| Crystal | Symmetry | Case | Theory | Remark | Result |
|---|---|---|---|---|---|
| low-density non-crystalline InGaZnO4 (mass density 5.24 g/cm³) | - | metal atom (of those within 4 Å) whose 1s level changes most at interstitial H (charge +1) | r²SCAN ΔSCF | not checked against measurements; a learned potential made the glass; most sites include a lasting rearrangement of the glass | intersite spread in the chemical shift of the In 3d photoelectron binding energy (1σ, restricted to the 7 sites where that atom is In) 0.24 eV |
| H2O2/NH3-mediated oxidation of the Ge-Ge bond of Ge(OH)3-GeH3 (cluster model for Ge) in water | - | multi-step oxidation pathway, 3 extra explicit waters, 1 mol L⁻¹ pre-associated etchant | ωB97M-V/SMD//B3LYP-D4 | this method missed its lab check; probably too high, as this functional overestimates saddles with a long O-O bond | G_rel of TS2 (Ge–O formation, Ge–Ge and O–O scission, 2 × H transfer, 25 °C, zero at isolated reactants) 105.0 kJ/mol |
| GaN(10-10) terminated by one NH2 per top Ga and one H per top N, loaded with 8.1 HCl/nm² | - | cell area 0.99 nm² | rev-vdW-DF2//r²SCAN+rVV10 | - | vacuum level shift relative to the unmodified surface, referenced to the electrostatic potential deep in the slab 1.70 eV |
| Mo(110) + 0.5 ML O (3-fold hollow, 2×1) | - | one impact of a neutral 50 eV Ar atom, incident along the normal, on a line that passes 0.97 Å from Mo 0.1 Å below the top and 1.70 Å from Mo at the top, slab at 0 K | PBEsol on r²SCAN geometries | not checked against measurements; a longer run might end differently; one trajectory, not a mean | net impact-induced energy change after slab relaxation, counting departed species at rest and taking the unimpacted slab plus free projectile as zero 0.27 eV |
| HCO adsorbed on O-precovered Ru(0001) with 11.8 O atoms per nm² | - | A = 1.02 nm² | optB88-vdW//rev-vdW-DF2 | the same calculation in rev-vdW-DF2 missed its lab check on clean surfaces | formation energy relative to CH4(g), H2O(g) and H2(g) 1.91 eV |
| Al7BN8 | Cm, #8 | Ru_Al defect, ordered-alloy cell, site 4b, N coordination number 4, mean interatomic distance to these N atoms 1.90 Å | HSE06 | - | nearest-neighbour Ru–N distance, charge state 0 1.97 Å; Ru off-site displacement, q = 0 0.25 Å; nearest-neighbour Ru–N distance, charge state -1 2.09 Å; Ru off-site displacement, q = -1 0.32 Å; nearest-neighbour Ru–N distance, charge state -2 2.08 Å; Ru off-site displacement, q = -2 0.47 Å |
| amorphous Ga-Zn mixed oxide with a molar Ga-to-Zn ratio of 1:1 | - | O atom (neighbours Ga at 1.83 Å (which has 4 O), Zn at 1.97 Å (4 O), Zn at 2.07 Å (4 O), Zn at 2.31 Å (4 O)), quenched structure 3, no defects | HSE06 ΔSCF on r²SCAN geometries | not checked against measurements; a learned potential made the glass | oxygen 1s core-level binding energy minus its mean value in the film without defects -0.25 eV |
| Sb2Te3 | - | recoiling Sb atom, tetradymite structure, primary knock-on atom coordinated by 6 Te, 140-atom simulation cell at 0 K with the r2SCAN+rVV10 lattice, Miller-Bravais recoil direction [-0.38 -0.62 1 0.15], 31° from the nearest bond direction, straight-line path passing 1.5 Å from the Te atom 2.6 Å ahead, single 7.57 eV recoil event | r²SCAN molecular dynamics | - | primary knock-on atom (PKA) kinetic energy Ek at a simulation time of 866.24 fs 0.01 eV; primary knock-on atom (PKA) kinetic energy Ek at a simulation time of 1293.74 fs 0.24 eV |